Calculations on an O vacancy with added NH near the interface of amorphous Al2O3 on amorphous In3GaZn2O8 (0.4 Å into the amorphous In3GaZn2O8 from interface 1) with TASK (remark: one site in one model; the glass itself may hold the carrier; includes a wider rearrangement of the stack; the same calculation in HSE06 missed its lab check) yield a +3/0 CTL referenced to the VBM of amorphous In3GaZn2O8 of 0.46 eV.
Calculations on Al-on-In substitutional defect near the amorphous HfO2/amorphous In3GaZn2O8 heterointerface (3.3 Å into the amorphous In3GaZn2O8 from interface 1) with HSE06 (remark: one site in one model; the glass itself may hold the carrier; includes a wider rearrangement of the stack; this method missed its lab check) yield a +2/0 CTL referenced to the VBM of amorphous In3GaZn2O8 of 0.75 eV.